Computed values

| compound | space group | system | measured | functional | calculated E_g [eV] |
|---|---|---|---|---|---|
| Cs2 Pd1 Se8 | I4_1/acd, No. 142 | - | - | rVV10 | 0.9 |
| Pb2V2O5(SeO3)2 | P-1 | on the r2SCAN structure | Pb2V2O5(SeO3)2 (triclinic): band gap 2.39 eV | PBE0 | 4.4 |
| vacancy-ordered double perovskite Cs2SnBr6 | Fm-3m, No. 225 | based on the r²SCAN-rVV10 crystal structure | - | PBE0 | 3.1 |
| rock-salt BaTe | - | - | - | HSEsol | 2.2 |